{"formula": "wurtzite GaN with Be on 8.33% of the cation sites and Sn on 8.33% of the cation sites", "case": "stress-free, one quasi-random Ga40Be4Sn4N48 cell", "xc": "r2SCAN+rVV10", "mean bond length of Ga [Å]": 1.945}